H2O adsorbed on a full inhibitor layer of CF3COOH (bound by CF3COOH + OH* → C2O2F3* + H2O; 3.4 per nm²) on amorphous SiO2 surface bearing 4.1 OH groups per nm² (A = 1.45 nm², P = 10 Pa) was studied in transition-state theory on ωB97M-V//r2SCAN+rVV10 (remark: r2SCAN+rVV10 missed its lab check on layers' densities and losses; one patch of a glass that a learned potential made; the slab has a lower form), where its log10(θ) at adsorption-desorption equilibrium for the intact molecule, 250 °C, reactions ignored equals -7.1.

Within transition-state theory on rev-vdW-DF2//r2SCAN+rVV10, tricarbonyl(cycloheptatriene)molybdenum adsorbed on a full inhibitor layer of pyridine (bound by pyridine → C5H4N* + ½ H2; 4.5 per nm²), less one molecule per cell, on bare TiN(100) slab (A = 1.78 nm², P = 10 Pa) (remark: not checked against measurements; its electronic state is in doubt; with estimated vibrations) is found to have a log10(θ) at adsorption-desorption equilibrium for the intact molecule, 250 °C, reactions ignored of -10.0.

Within transition-state theory on HSE06-D3(BJ)//r2SCAN+rVV10, bis(ethylcyclopentadienyl)ruthenium adsorbed on a full inhibitor layer of aniline (bound by aniline → C6H6N* + H*; 1.7 per nm²) on clean a-HfO2 surface (A = 1.19 nm², P = 10 Pa) (remark: not checked against measurements; crowded by its periodic images; one patch of a glass that a learned potential made; with estimated vibrations) is found to have a log10(θ) at adsorption-desorption equilibrium for the intact molecule, 250 °C, reactions ignored of -3.7.

Bis(ethylbenzene)molybdenum adsorbed on a full inhibitor layer of aniline (bound by aniline → C6H6N* + ½ H2; 2.7 per nm²), less one molecule per cell, on clean W(110) surface (A = 1.48 nm², P = 10 Pa) was studied in transition-state theory on rev-vdW-DF2//r2SCAN+rVV10 (remark: not checked against measurements; a structure isn't fully relaxed; crowded by its periodic images; with estimated vibrations), where its log10(θ) at adsorption-desorption equilibrium for the intact molecule, 250 °C, reactions ignored equals -6.6.